1. gaseous GeH3(NHMe), name: (methylamino)germane: ωB97X-D3(BJ) shortest Ge-H distance (center to ligand) 1.534 Å, longest Ge-H distance (center to ligand) 1.546 Å, Ge-N distance 1.838 Å, smallest H-Ge-H angle 108 degrees, largest H-Ge-H angle 111 degrees, smallest H-Ge-N angle 107 degrees
2. gaseous GeH3(NH2): PBE0-D3(BJ) shortest Ge-H distance (centre to ligand) 1.526 Å, longest Ge-H distance (centre to ligand) 1.538 Å, Ge-N distance (centre to ligand) 1.839 Å, intrinsic atomic orbital charge on the central Ge 0.65 e, Bader charge on the central Ge 1.60 e
3. gaseous GeH3(SH)⁻, doublet, anion of: (sulfanyl)germane: ωB97X-D3(BJ) (remark: the ion is at best metastable) shortest Ge-H distance (center to ligand) 1.569 Å, longest Ge-H distance (center to ligand) 1.628 Å, Ge-S distance 2.646 Å, smallest H-Ge-H angle 99 degrees, largest H-Ge-H angle 102 degrees, smallest H-Ge-S angle 92 degrees
4. gaseous GeH3(CF3)⁻, doublet, anion of: (trifluoromethyl)germane: ωB97X-D3(BJ) (remark: the ion is at best metastable) shortest Ge-H distance (center to ligand) 1.568 Å, longest Ge-H distance (center to ligand) 1.676 Å, Ge-C distance 2.227 Å, smallest C-Ge-H angle 91 degrees, largest C-Ge-H angle 165 degrees, smallest H-Ge-H angle 98 degrees